Crystal & Case & Theory & Remark & Result \\
\hline
a free-standing (011) film of 8 cation layers cut from polar orthorhombic (Pca21) HfO2 & polar axis c, with 1 HF taken up on each face per 37 Å² cell & r²SCAN+rVV10 & not checked against measurements; it may have no barrier to the lower form; only metastable & effective coordination number (ECN) in cation layer 1, counting from the positively polarised face 5.7; effective coordination number (ECN) in cation layer 2, counting from the positively polarised face 6.9; effective coordination number (ECN) in cation layer 3, counting from the positively polarised face 6.4; effective coordination number (ECN) in cation layer 4, counting from the positively polarised face 6.5; effective coordination number (ECN) in cation layer 5, counting from the positively polarised face 6.4; effective coordination number (ECN) in cation layer 6, counting from the positively polarised face 6.6 \\
a free-standing (100) film of 6 cation layers cut from antipolar orthorhombic (Pbca) ZrO2 & indexed on a 10.1 × 5.3 × 5.1 Å cell, at -1.5% biaxial strain, bare & r²SCAN+rVV10 & not checked against measurements & CN_eff (cation layer 1 from the surface, two-face average) 5.5; CN_eff (cation layer 2 from the surface, two-face average) 6.8; CN_eff (cation layer 3 from the surface, two-face average) 6.9 \\
unsupported 8-cation-layer Hf0.5Zr0.5O2 (110) slab cleaved from the monoclinic P21/c phase & cations ordered in alternating Hf and Zr planes, 2 H2O per surface, in-plane cell area 38 Å² & r²SCAN+rVV10 & not checked against measurements & CN_eff (cation layer 1 from the surface, two-face average) 6.4; CN_eff (cation layer 2 from the surface, two-face average) 6.85; CN_eff (cation layer 3 from the surface, two-face average) 6.7; CN_eff (cation layer 4 from the surface, two-face average) 6.7 \\